At the HSE06 level, W replacing Hf adjacent to Ba replacing Hf in monoclinic hafnium dioxide (space group P2_1/c) (charge -2, spin 1, about C1 symmetry, nucleus: Hf with 7 O at 2.06 to 2.27 Å, 3.41 Å from the atom with the most spin) (remark: hardly checked against measurements for such a metal; the isotropic part lacks core polarization) shows a principal component of A(¹⁷⁷Hf) with the smallest absolute value of 4.89 MHz, an intermediate-magnitude principal value of the ¹⁷⁷Hf hyperfine tensor of 5.30 MHz and a principal component of A(¹⁷⁷Hf) with the largest absolute value of 5.62 MHz.
According to r2SCAN+rVV10, a gain peak (mostly the C-H stretch of CH bonded to two O) in the infrared difference spectrum (after less before, reacting groups only, field normal to the surface, 20 cm-1 line width) of the step O-Ru(C5H5)* + HCOOH → O-Ru(O2CH)* + CpH (earlier: RuCp2 binds at O-H and loses Cp as CpH) on α-cristobalite SiO2(101) with 4.9 single silanols per nm² (1.6 nm² cell) (remark: such values missed their lab check in r2SCAN+rVV10; the product may have lower forms) has a harmonic vibrational frequency of 3082 cm^-1.